Within GGA-PBEsol, the (0001) surface plane of rhombohedral Ta2Mo3 (No. 166) (18.5 Å film) is found to have a surface energy of 3.73 J m⁻².
The (11-20) surface of HfCuZn (P-6m2) (10.7 Å film) was studied in TASK, where its mean density of states in a window of roughly ±0.2 eV centred on EF equals 0.699 states/eV per atom.